Relaxed structures from a DFT study of an SnS-type monolayer of SnTe; at -1% biaxial strain

They can include metastable forms, forms that only their symmetry keeps from distorting, and reference structures, such as a clean host or a free molecule. Many lattices were held, and may come from another functional.

A free-standing sheet (2 Sn and 2 Te atoms), relaxed in r2SCAN+rVV10:
4
Lattice="4.559 0 0 0 4.4555 0 0 0 18" pbc="T T F"
Te 1.2 0 7.093
Sn 2.767 2.228 8.244
Sn 4.458 0 9.756
Te 1.466 2.228 10.907

A free-standing sheet (2 Sn and 2 Te atoms), relaxed in r2SCAN:
4
Lattice="4.6426 0 0 0 4.46 0 0 0 18" pbc="T T F"
Te 1.243 0 7.096
Sn 2.804 2.23 8.267
Sn 4.554 0 9.733
Te 1.472 2.23 10.904

A free-standing sheet (2 Sn and 2 Te atoms), relaxed in PBEsol:
4
Lattice="4.4283 0 0 0 4.4284 0 0 0 18" pbc="T T F"
Te 1.097 0 7.109
Sn 2.724 2.214 8.169
Sn 4.294 0 9.831
Te 1.493 2.214 10.891

A free-standing sheet (2 Sn and 2 Te atoms), relaxed in LDA:
4
Lattice="4.3915 0 0 0 4.3916 0 0 0 18" pbc="T T F"
Te 1.081 0 7.131
Sn 2.715 2.196 8.162
Sn 4.245 0 9.838
Te 1.488 2.196 10.869
